First-principles data

With DFT-PBEsol, we obtain for the band of the O-H stretch of OH bonded to Zn (one mode per cell) at the reacting site before the step Zn-O-H* + Hf(NMe2)4 → Zn-O-Hf(NMe2)3* + HNMe2 (earlier: ZnMe2 binds at O-H and loses Me as CH4, then H2O replaces the grafted group's Me with OH, releasing CH4) on α-cristobalite SiO2(101) with a single-silanol density of 4.9 nm⁻² (1.6 nm² surface cell) (remark: such values missed their lab check in r2SCAN+rVV10) a harmonic wavenumber of 3726 cm-1.